DFT results

[r2SCAN+rVV10] HgInAsSe (R3m) (remark: may be too low, without LO-TO splitting): phonon cut-off frequency ν_max = 235 cm⁻¹